DFT results

When SrLa3Ga2 [Pmc21] is calculated with r²SCAN, the electric field gradient V_zz at Sr is 2.65 ×10²¹ V/m², the η of the EFG at Sr is 0.79, the modulus of the strontium nuclear quadrupole coupling e²Qq/h is 19.6 MHz and the maximum strontium nuclear quadrupole resonance (NQR) frequency is 3.09 MHz.

When Ag₂AsSe₂S [#36] is calculated with r2SCAN+rVV10, the electric field gradient V_zz at Se is 35.4 ×10²¹ V/m², the η of the EFG at Se is 0.20, the electric field gradient V_zz at S is -14.6 ×10²¹ V/m², the η of the EFG at S is 0.89, the modulus of the sulfur nuclear quadrupole coupling e²Qq/h is 24.5 MHz and the maximum sulfur nuclear quadrupole resonance (NQR) frequency is 13.8 MHz.

When CuSb₂Xe₄F₂₀ [#82] is calculated with r2SCAN+U+rVV10, the electric field gradient V_zz at Cu is -25.2 ×10²¹ V/m², the η of the EFG at Cu is 0.00, the modulus of the copper nuclear quadrupole coupling e²Qq/h is 134 MHz, the maximum copper nuclear quadrupole resonance (NQR) frequency is 66.9 MHz, the electric field gradient V_zz at Xe is 255 ×10²¹ V/m² and the η of the EFG at Xe is 0.01.

When C₁₂H₁₀BiBr₃N₂ [#2] is calculated with r2SCAN+rVV10, the electric field gradient V_zz at Bi is 24.1 ×10²¹ V/m², the η of the EFG at Bi is 0.07, the modulus of the bismuth nuclear quadrupole coupling e²Qq/h is 246 MHz and the maximum bismuth nuclear quadrupole resonance (NQR) frequency is 41.0 MHz.